First-principles data

Within HSE06, Ge on N's site in wurtzite AlN [P63mc] (net spin 2 μB at charge +1 and 1 μB at charge 0) is found to have a ΔQ (+1/0) of 1.70 amu^½ Å and a maximum displacement of any atom between the q = +1 and q = 0 geometries of 0.22 Å.

The reaction Zn(CH3)2(g) → ZnCH3* + CH3* (dissociative adsorption; ZnCH3 goes to the As atom and CH3 to the Al atom) at two bonded surface atoms (bare Al and bare As) on clean (110) surface of AlAs (slab model with a 1.36 nm² lateral cell) was studied in r²SCAN+rVV10, where its ΔZPE_ads before reaction equals 0.02 eV and its zero-point vibrational contribution to the energy of reaction, with the separated reactants as the zero of energy and the product as the final state equals 0.04 eV.

gaseous Co(NMe2) (name: (dimethylamido)cobalt) was studied in B2GP-PLYP-D3(BJ)//ωB97X-D3(BJ) (remark: a ground state's spin is unsure), where its ΔE_elec (quintet − triplet) equals -0.04 eV.

Within PBEsol, boron-doped GaN, hexagonal BN-like polymorph with planarity enforced, 16.7% cation-site doping (cell and ions relaxed to zero stress, single Ga₄₀B₈N₄₈ SQS cell) (remark: the same calculation in HSE06 missed its lab check) is found to have a calculated electronic band gap (counting any defect levels) of 1.6 eV.

A surface Hf atom (bonded to 3 O and 4 F, and to O of the adsorbate; 2.1 Å below the adsorbate-free surface's top heavy atom) beside intact adsorbed MoO2Cl2 on fluorinated monoclinic HfO2(-111), with 18.3 F per nm² (coverage 0.76 per nm²) was studied in PBEsol ΔSCF on r²SCAN+rVV10 geometries (remark: its lab check passed, but had no case like this; the surface is metastable, as it has a lower form; a bond of the surface opens; less sure for a transition metal in a compound), where its XPS chemical shift of Hf 4f7/2 from the substrate component equals 0.86 eV.

Within ωB97M-V/C-PCM//B3LYP-D4, the aqueous cleavage of the Si-O bond of Si(OH)3-OSi(OH)3 (a cluster model of SiO2) by HF2⁻ (6 further explicit waters, etchant at 1 mol/L, associative path) (remark: this method missed its lab check) is found to have a maximum Gibbs energy rise from the reactants or any minimum to a later transition state at 25 °C of 42.5 kJ/mol and a log10 of the per-bond transition state theory rate in s⁻¹ at 25 °C in 1 M etchant of 5.3.

the gas-phase reaction Zr(CH2Ph)Cl3 → ZrCl3 + CH2Ph was studied in a collision-limit estimate on ωB97M(2)//PBE0-D3(BJ) (remark: not checked against measurements), where its common logarithm of an upper bound on the high-pressure-limit rate constant in s⁻¹ at 200 °C equals -10.5, its common logarithm of an upper bound on the high-pressure-limit rate constant in s⁻¹ at 300 °C equals -5.4 and its common logarithm of an upper bound on the high-pressure-limit rate constant in s⁻¹ at 400 °C equals -1.7.

Within RPBE//rev-vdW-DF2, CHC(O)CC(C)O adsorbed on Mo(321) (remark: the same calculation in rev-vdW-DF2 missed its lab check) is found to have a ΔE_form with CH₄, H₂O and H₂ gases as the energy reference of 6.13 eV.

The reaction Mo(NtBu)2(NMe2)2 → Mo(NtBu)2(NMe2)* + NMe2* (Mo(NtBu)2(NMe2)2 = bis(tert-butylimido)bis(dimethylamido)molybdenum) at a full inhibitor layer of (dimethylamino)trimethylsilane (bound by SiMe3(NMe2) → SiC5H14N* + ½ H2; 2.0 per nm²) on pristine W(110) (1.48 nm² of surface per supercell) was studied in rev-vdW-DF2//r²SCAN+rVV10 (remark: not checked against measurements; an unconfirmed saddle; the inhibitors move aside, over an unknown barrier), where its energy of the transition state with respect to the separated reactants equals 2.10 eV and its shift of the transition-state energy by the inhibitor, inhibited less uninhibited surface, each at its best site equals 6.85 eV.

Within r2SCAN, an O atom (bonded to 2 In and 1 Ga; 3.02 Å from the defect) at an O vacancy holding two H (charge 0; as two H on metals; the missing O was bonded to 3 In and 1 Ga; nearest metals Ga at 1.9 Å, In at 2.3 Å, In at 2.3 Å, In at 2.4 Å and In at 3.5 Å) in a-In–Ga–Zn–O with cation ratio In:Ga:Zn = 5:1:3 (remark: not checked against measurements; a learned potential made the glass; with the core hole its sign may differ) is found to have an initial-state O 1s core-level shift (CLS) from the mean O binding energy in the defect-free film of -0.12 eV and a ΔEB(O 1s, initial state) with respect to the same site in the defect-free cell of 0.01 eV.

Within transition-state theory on rev-vdW-DF2//r²SCAN+rVV10, the etch step (*O)3Si(OH) + HF(g) → (*O)3SiF + H2O(g) (HF replacing OH) on α-cristobalite SiO₂(101) with 4.9 single Si-OH groups per nm² (periodic surface cell, 1.63 nm² in area) (remark: r2SCAN+rVV10 missed its lab check on barriers) is found to have a base-10 logarithm of the forward rate per unoccupied site in s⁻¹, from the gas at 1 Torr, 25 °C of -6.8, a base-10 logarithm of the forward rate per unoccupied site in s⁻¹, from the gas at 1 Torr, 250 °C of -2.9, a base-10 logarithm of the forward rate per unoccupied site in s⁻¹, from the gas at 1 Torr, 600 °C of -0.8, a base-10 logarithm of the forward rate constant in s⁻¹ at 25 °C, with the adsorbed state as the initial state of -6.3, a base-10 logarithm of the forward rate constant in s⁻¹ at 250 °C, with the adsorbed state as the initial state of 1.8 and a base-10 logarithm of the forward rate constant in s⁻¹ at 600 °C, with the adsorbed state as the initial state of 6.1.

P_N in β-Si₃N₄ (N sublattice position coordinated by 3 Si atoms, mean separation 1.74 Å, total spin magnetization 1 μB (charge state +1), 0 μB (charge state 0), metastable state of the +1 defect) was studied in HSE06 (remark: one charge is never the lowest (negative U); such energies were too low in their lab check), where its vertical emission energy for radiative electron capture at charge state +1 equals 3.82 eV and its vertical photoionization energy for hole emission from charge state +1 equals 1.95 eV.